Calculations on Cu substitutional at the Se site of freestanding single-layer 2H-MoSe2 with rev-vdW-DF2 (remark: a lower bound, as the guest's own compounds aren't counted; not checked against measurements) yield a formation energy at q = 0 under molybdenum-rich conditions with face-centered cubic copper as the Cu source of 2.34 eV and a formation energy at q = 0 under selenium-rich conditions with face-centered cubic copper as the Cu source of 3.26 eV.
Calculations on a single gallium atom adsorbed on a suspended GaTe monolayer with r2SCAN+rVV10 (remark: not checked against measurements) yield an energy of formation when neutral, from solid gallium of 1.96 eV, a defect formation energy in the neutral charge state, Ga-rich limit of 1.96 eV and a defect formation energy in the neutral charge state, Te-rich limit of 2.68 eV.
With rev-vdW-DF2, we obtain for the Sn monovacancy in free-standing puckered SnSe monolayer (remark: not checked against measurements) a ΔHf for q = 0 with α-Sn as the reservoir of 1.55 eV, a defect formation energy in the neutral charge state, Sn-rich limit of 1.55 eV and a defect formation energy in the neutral charge state, Se-rich limit of 0.86 eV.
With DFT-HSE06, we obtain for S-substitutional Si in freestanding ML 1T-SnS2 (remark: the same atoms are lower as another defect; a lower bound, as the guest's own compounds aren't counted; not checked against measurements) a neutral-state formation energy, Sn-rich, relative to Si in the cubic diamond structure (Fd-3m) of 2.58 eV and a neutral-state formation energy, S-rich, relative to Si in the cubic diamond structure (Fd-3m) of 3.26 eV.
Calculations on Mg substitutional at the W site of freestanding single-layer 2H-WSe2 with DFT-HSE06 (remark: not checked against measurements) yield an E_form (neutral, hcp Mg and bcc W references) of 2.83 eV.
With rev-vdW-DF2, we obtain for interstitial Fe inside the layer in free-standing monolayer 2H-MoS2 (remark: the same atoms are lower as another defect; its spin or shape changed in this method; not checked against measurements) a defect formation energy in the neutral charge state, with the Fe chemical potential set by bcc Fe of 4.56 eV.
With DFT-HSE06, we obtain for In-for-B substitution in a suspended h-BN monolayer (remark: depends on the cell's size; a lower bound, as the guest's own compounds aren't counted; not checked against measurements) a ΔHf(q = 0), B-rich, In referenced to its elemental solid of 6.87 eV and a ΔHf(q = 0), N-rich, In referenced to its elemental solid of 4.20 eV.
Calculations on tellurium interstitial embedded in the layer of an unsupported 2H-WTe2 monolayer with r2SCAN+rVV10 (remark: the same atoms are lower as another defect; not checked against measurements) yield an energy of formation when neutral, from solid tellurium of 3.55 eV.